First-principles data

[r²SCAN] C2LiO6Sc (space group R-3): effective mass of conduction electrons within the a–b plane = 1.9 mₑ, electron effective mass along the c axis = 4.8 mₑ
[HSE] Rb2AgMgCl5 (space group Cmc21): calculated Eg (direct) = 4.40 eV, calculated band gap with SOC = 4.34 eV
[r²SCAN+rVV10] Br8GaNpSn2 (space group P2/m): electron effective mass along b = 26 mₑ, electron effective mass along an axis tilted 8 degrees from [10−1] = 35 mₑ, electron effective mass along an axis tilted 10 degrees from [101] = 44 mₑ
[r²SCAN] BCaSi (space group P-6m2): σ_abs/V for a small spherical nanoparticle in water at λ = 400–700 nm = 14 μm²/μm³, σ_abs/V for a small spherical nanoparticle in water at λ = 700–1350 nm = 17 μm²/μm³